DFT results

[r2SCAN] rhombohedral Sc₄C₂O (R3̄m, no. 166): spectral position of the reflectivity minimum = 670 nm, reflectance at the dip minimum = 25 %